With CCSD(T)//ωB97X-D3(BJ), we obtain for the gas-phase dissociative ionization e⁻ + Co(O2CH)2 → Co(O2CH) + O2CH⁺ (rearranged) + 2 e⁻ (remark: not checked against measurements) a 0 K thermochemical limit for the reaction of 12.62 eV.
With B2GP-PLYP-D3(BJ)//ωB97X-D3(BJ), we obtain for the gas-phase ion-pair formation e⁻ + SnCl3(NMe2) → SnCl3⁻ + NMe2⁺ (rearranged) + e⁻ (remark: not checked against measurements) a 0 K thermochemical limit for the reaction of 4.14 eV.
With B2GP-PLYP-D3(BJ)//ωB97X-D3(BJ), we obtain for the gas-phase dissociative electron attachment e⁻ + Pt(OH)(Me-amd) → Pt(Me-amd)⁻ (rearranged) + OH (Me-amd: N,N'-dimethylacetamidinato) (remark: not checked against measurements) a 0 K thermochemical limit for the reaction of 2.25 eV.
With r²SCAN-D4//ωB97X-D3(BJ), we obtain for the gas-phase dissociative electron attachment e⁻ + Zr(OMe)4(NCMe) → Zr(OMe)3(NCMe)⁻ + OCH3 (NCMe: acetonitrile) (remark: not checked against measurements) a 0 K thermochemical limit for the reaction of 2.41 eV.
Calculations on the gas-phase dissociative ionization e⁻ + PtHMe(cod) → PtH(cod) + CH3⁺ + 2 e⁻ (cod: 1,5-cyclooctadiene) with r²SCAN-D4//ωB97X-D3(BJ) (remark: not checked against measurements) yield a 0 K thermochemical limit for the reaction of 13.06 eV.
Calculations on the gas-phase dissociative ionization e⁻ + BMe2(dmp) → BMe2⁺ + dmp + 2 e⁻ (dmp: 3-dimethylaminopropyl) with B2GP-PLYP-D3(BJ)//ωB97X-D3(BJ) (remark: not checked against measurements) yield a 0 K thermochemical limit for the reaction of 10.81 eV.
Calculations on the gas-phase dissociative ionization e⁻ + Ti(MeCp)H3 → TiH3⁺ (rearranged) + MeCp + 2 e⁻ with PBE0-D3(BJ)//ωB97X-D3(BJ) (remark: not checked against measurements) yield a 0 K thermochemical limit for the reaction of 10.90 eV.
Calculations on the gas-phase dissociative ionization e⁻ + InCp3 → InCp2⁺ (rearranged) + Cp + 2 e⁻ with PBE0-D3(BJ)//ωB97X-D3(BJ) (remark: not checked against measurements) yield a 0 K thermochemical limit for the reaction of 8.24 eV.
With CCSD(T)//ωB97X-D3(BJ), we obtain for the FeI(CO)2⁻ + CO channel of dissociative attachment to FeI(CO)3 in the gas phase (remark: not checked against measurements; some of this molecule's thresholds have a large triples correction; a ground state's spin is unsure) a 0 K thermochemical limit for the reaction of -1.22 eV.
Calculations on the gas-phase dissociative ionization e⁻ + Ti(NH2)3(NMe2) → Ti(NH2)2(NMe2)⁺ + NH2 + 2 e⁻ with CCSD(T)//ωB97X-D3(BJ) (remark: not checked against measurements) yield a 0 K thermochemical limit for the reaction of 9.88 eV.
Calculations on the gas-phase dissociative ionization e⁻ + TaCl3(OMe) → TaCl2(OMe)⁺ + Cl + 2 e⁻ with CCSD(T)//ωB97X-D3(BJ) (remark: not checked against measurements) yield a 0 K thermochemical limit for the reaction of 11.08 eV.
With PBE0-D3(BJ)//ωB97X-D3(BJ), we obtain for the gas-phase dissociative electron attachment e⁻ + RuH(hfac)(CO)2 → Ru(hfac)(CO)2⁻ + H (hfac: hexafluoroacetylacetonato) (remark: not checked against measurements) a 0 K thermochemical limit for the reaction of 0.18 eV.
With B2GP-PLYP-D3(BJ)//ωB97X-D3(BJ), we obtain for the gas-phase dissociative ionization e⁻ + V(O)Et3 → V(O)Et2 + C2H5⁺ + 2 e⁻ (remark: not checked against measurements) a 0 K thermochemical limit for the reaction of 10.47 eV.
Calculations on the gas-phase dissociative electron attachment e⁻ + CrO2(NEtMe)2 → CrO(NEtMe)2⁻ + O with ωB97M-V//ωB97X-D3(BJ) (remark: not checked against measurements; the double hybrid and the other functionals disagree) yield a 0 K thermochemical limit for the reaction of 3.03 eV.
With CCSD(T)//ωB97X-D3(BJ), we obtain for the gas-phase electron-impact dissociative ionization e + WF5(SH) → WF5⁺ + SH + 2e (remark: not checked against measurements; some of this molecule's thresholds have a large triples correction) a 0 K thermochemical limit for the reaction of 11.43 eV.
Calculations on the gas-phase dissociative electron attachment e⁻ + As(NEt2)2(OH) → As(NEt2)(OH) + NEt2⁻ with B2GP-PLYP-D3(BJ)//ωB97X-D3(BJ) (remark: not checked against measurements) yield a 0 K thermochemical limit for the reaction of 1.85 eV.
With r²SCAN-D4//ωB97X-D3(BJ), we obtain for Cl atom elimination from SbCl2(NiPr2) upon gas-phase electron capture to leave the SbCl(NiPr2)⁻ anion (remark: not checked against measurements) a 0 K thermochemical limit for the reaction of 2.04 eV.
Calculations on the gas-phase dissociative ionization e⁻ + IrCp(vtms)(CO) → Ir(vtms)(CO)⁺ (rearranged) + Cp + 2 e⁻ (vtms: vinyltrimethylsilane) with ωB97M-V//ωB97X-D3(BJ) (remark: not checked against measurements) yield a 0 K thermochemical limit for the reaction of 10.76 eV.
Calculations on the gas-phase dissociative electron attachment e⁻ + CoCp(NCMe) → Co(NCMe)⁻ (as loosely held pieces) + Cp (NCMe: acetonitrile) with ωB97M-V//ωB97X-D3(BJ) (remark: not checked against measurements; a ground state's spin is unsure) yield a 0 K thermochemical limit for the reaction of 3.00 eV.
With PBE0-D3(BJ)//ωB97X-D3(BJ), we obtain for the Cr(CO)5⁻ + NH3 channel of dissociative attachment to Cr(CO)5(NH3) in the gas phase (remark: not checked against measurements) a 0 K thermochemical limit for the reaction of -0.99 eV.
With PBE0-D3(BJ)//ωB97X-D3(BJ), we obtain for the gas-phase dissociative ionization e⁻ + TeH(NMe2) → TeH + NMe2⁺ (rearranged) + 2 e⁻ (remark: not checked against measurements) a 0 K thermochemical limit for the reaction of 7.47 eV.
With B2GP-PLYP-D3(BJ)//ωB97X-D3(BJ), we obtain for the gas-phase ion-pair formation e⁻ + Co(acac)(C2H4) → Co(C2H4)⁺ + acac⁻ + e⁻ (acac: acetylacetonato) (remark: not checked against measurements; spin-contaminated) a 0 K thermochemical limit for the reaction of 7.51 eV.
With B2GP-PLYP-D3(BJ)//ωB97X-D3(BJ), we obtain for the gas-phase dissociative electron attachment e⁻ + Zr(NHtBu)(OMe)3 → Zr(OMe)3 + NHtBu⁻ (remark: not checked against measurements) a 0 K thermochemical limit for the reaction of 3.35 eV.